Simulation summary

triclinic Rb₂Cu(H₂P₂O₇)₂·2H₂O (P1̄, #2), (100) facet, terminated by H (out of HO), with O (out of HO) and Rb beneath by r2SCAN => specific surface energy 0.22 J m⁻²